Calculated properties

* amorphous InGaZnO4 with a low mass density of 5.24 g cm⁻³, 8 O atoms (those within 4 Å of the defect) at an O vacancy (charge 0; the missing O was bonded to 2 Ga and 1 Zn; nearest metals Ga at 1.7 Å, Ga at 1.8 Å, Zn at 1.9 Å, Zn at 2.9 Å and Zn at 3.6 Å): DFT (r2SCAN) (remark: not checked against measurements; a learned potential made the glass) average O 1s XPS binding-energy shift (initial-state approximation, referenced to the same atoms without the defect) 0.05 eV